## isolated ZrO2(111) slab of 5 cation planes built from the cubic P-43m phase, 4 H2O adsorbed on each surface per 45 Å² cell
r2SCAN+rVV10 results
remark: not checked against measurements; the film left that phase as it relaxed, and what it became depends on the search
slab energy in excess of the bulk crystal and free H2O at 0 K, divided by the total area of both surfaces: -0.351 J m-2
ΔE vs. bulk m-phase (P21/c) and free H2O at 0 K: -10.4 meV per cation

## amorphous InGaZnO4 (cooled at 270 K/ps), O atom (of those within 4 Å) whose 1s level changes most at an O vacancy (charge +2)
LAK with a full core hole on r2SCAN geometries results
remark: such values missed their lab check; a learned potential made the glass; some sites aren't minima in HSE06; some sites include a lasting rearrangement of the glass
chemical shift of the O K-edge NEXAFS onset from the same atom's defect-free value, mean across 16 sites: -0.33 eV
edge-onset shift ΔE in the O K-edge absorption spectrum versus the same atom in the defect-free host, lowest of 16 sites: -1.46 eV
O K-edge absorption onset shift relative to the same atom without the defect, maximum over 16 sites: 0.62 eV
O K-edge NEXAFS onset shift scatter (1σ, N = 16 sites): 0.65 eV
average defect-induced shift in the oxygen K-edge absorption onset over the 3 sites with 1 In and 2 Ga bonded neighbours, each referenced to the same atom without the defect: -0.36 eV
shift of the onset of the O K-edge absorption (relative to the same atom without the defect, mean over the 4 sites where it's bonded to 1 In, 1 Ga and 2 Zn): -0.13 eV

## gaseous TeMe2, name: dimethyltellurium
binary-encounter-Bethe (BEB) theory on Hartree-Fock orbitals with an ωB97M-V threshold results
remark: not checked against measurements
rate coefficient for ionization by electron impact (Maxwell–Boltzmann distribution, k_BT_e = 2 eV): 9.6e-16 m³/s
rate coefficient for ionization by electron impact (Maxwell–Boltzmann distribution, k_BT_e = 3 eV): 5.2e-15 m³/s
rate coefficient for ionization by electron impact (Maxwell–Boltzmann distribution, k_BT_e = 5 eV): 2.5e-14 m³/s
rate coefficient for ionization by electron impact (Maxwell–Boltzmann distribution, k_BT_e = 10 eV): 1e-13 m³/s

## wz-ZnO with a cation-site Mg concentration of 66.7%, (0001) film, 0% biaxial strain, one Mg32Zn16O48 SQS
r2SCAN+rVV10 results
remark: not checked against measurements
longitudinal bulk acoustic wave velocity along the c axis, open circuit: 7.35 km/s

## gaseous SiH2ClNHNH2
ωB97X-D3(BJ) results
electric dipole moment: 1.11 D

## the aqueous equilibrium [Ru(NO3)2(H2O)4]⁺ + NO3⁻ ⇌ [Ru(NO3)3(H2O)3] + H2O, ligand, in any protonation state: nitrate
LC-ωPBE-D3(BJ)/SMD//B3LYP-D4 with no outer waters results
remark: the same calculation in ωB97M-V/SMD missed its lab check; the method's mean absolute error on like measurements is 8.8 log units
log10 of the complex formation constant at 25 °C: 2.8

## aluminum substituted for rhodium at the coincidence interface of RhAl(110) and oxygen-terminated alpha-quartz SiO2(0001), one antisite in an interface area of 1.25 nm², surface-cell ratio 10:6, relative rotation 0°, mismatch accommodated in SiO2 (0.9%, -1.1%)
RPBE results
remark: not checked against measurements; an idealized interface, with no sites tried inside the SiO2; the partner has distorted
E_seg,min (from a substitutional site in bulk RhAl, negative if bound): -5.18 eV

## 2H-WS2, point defect Si_i
HSE06 results
remark: a lower state may be missing; this method missed its lab check
double donor level (+/2+) above E_v: 0.86 eV
double donor level (+/2+) below E_c: 0.73 eV

## interstitial O at the coincidence interface of CoAl(110) with Si-terminated 3C-SiC(111), solute coverage 1 atom per 0.90 nm², 8:11 coincidence cell, 12.4° rotation, SiC strained 3.1% and -3.3%
RPBE results
remark: not checked against measurements; an idealized interface, with no sites tried inside the SiC; the host has moments that may be an artifact; the interface was relaxed in a higher electronic state
segregation energy at the most stable site, relative to an interstitial site in bulk CoAl (negative = favourable): -3.44 eV

## As dangling bond with mixed Al/Ga/In back bonds (one of each) near the As-terminated In0.5Ga0.5As(001)/Al2O3 interface, 1.0 Å into the In0.5Ga0.5As from interface 2, the lower As-terminated (001) face of In0.5Ga0.5As against Al2O3, total charge 0, reaction: As• + H2 → As-H + H
r2SCAN + transition-state theory with a kT/h prefactor results
remark: one path at one site in one model; the released atom ends up bonded, not free; not checked against measurements
log10 of the zero-point-energy-corrected forward reaction frequency in Hz (s⁻¹) at 125 °C: 4.2
log10 of the zero-point-energy-corrected forward reaction frequency in Hz (s⁻¹) at 400 °C: 8.0

## gas-phase dissociation P(OMe)2 → P(OMe) + OCH3
B2GP-PLYP-D3(BJ)//ωB97X-D3(BJ) results
remark: not checked against measurements
energy required to break the bond at T = 0 K: 3.56 eV

## diamond cubic Si (space group Fd-3m), Ir on Si's site, neutral, 1 unpaired electron
PBEsol results
remark: rough, as its electronic state depends on the k-points
d(Ir–Si) to the closest Si atom: 2.30 Å
spring constant for stretching between iridium and the closest silicon atom: 11.6 eV/Å²
d(Ir–Si) for the 2nd–4th nearest Si atoms: 2.31 Å
radial force constant k_r between Ir and each of the 2nd to 4th closest neighbouring Si atoms: 10.6 eV/Å²

## amorphous indium gallium zinc oxide with an atomic ratio of In:Ga:Zn = 3:2:1, In atom (neighbours O at 2.06, 2.08, 2.18 and 2.36 Å; H at 1.73 Å; nearest metal Zn at 2.93 Å; 1.73 Å from the defect) at an O vacancy holding two H (charge 0; as two H on metals; the missing O was bonded to 2 In and 1 Zn; nearest metals In at 2.0 Å, Zn at 2.3 Å, In at 2.4 Å, Ga at 2.8 Å and Ga at 3.4 Å)
r2SCAN results
remark: not checked against measurements; a learned potential made the glass; with the core hole its sign may differ
initial-state In 1s core-level binding energy shift relative to the In average in the defect-free film: 0.01 eV
In 1s binding energy shift without final-state effects, relative to the same atom in the absence of the defect: 0.40 eV

## gaseous RhCp(C2Me2)⁻, doublet, anion of: (2-butyne)(cyclopentadienyl)rhodium
ωB97X-D3(BJ) results
zero-point energy: 4.574 eV

## bare α-Al2O3(0001), C atom (in CH3Ga; bonded to 3 H and Ga) of reacted GaMe3 (split into CH3Ga (on O) and 2 × CH3 (on Al)), coverage 0.73 per nm²
r2SCAN+rVV10 results
remark: other products may be lower
d_C-H: 1.09 Å
d_C-Ga: 1.92 Å
height above the topmost non-hydrogen atom of the adsorbate-free surface: 3.0 Å

## an isolated pair of neutral Cl and Fe atoms, lowest electronic state found, spin-unrestricted
scalar-relativistic r2SCAN results
S² expectation value at an internuclear distance of 1.1 Å: 3.76
S² expectation value at an internuclear distance of 1.2 Å: 3.76
S² expectation value at an internuclear distance of 1.3 Å: 3.77
S² expectation value at an internuclear distance of 1.4 Å: 3.77
S² expectation value at an internuclear distance of 1.5 Å: 3.76
S² expectation value at an internuclear distance of 1.6 Å: 3.77